DFT results

According to r2SCAN+rVV10, the etch step (*Si)(*SiH)2SiH + HF(g) + H2O(g) → (*SiH)2SiHF + *SiH + H2O(g) (HF breaking the Si-Si back bond, with H2O as the proton's relay) on Si(110) surface with each topmost Si atom bonded to one H atom (1.25 nm² cell) (remark: the saddle covers only part of the step) has a zero-point correction to the activation barrier (from the adsorbed state) of 0.03 eV and a zero-point correction to the transition-state energy (relative to the separated reactants) of 0.17 eV.